* Zr6FeAs2 (P31m), substitutional Si on the As site, 1 out of 6: PBEsol+DMFT largest lasting moment of a d shell in the paramagnet 0.352 μB, largest instantaneous moment of a d shell 1.791 μB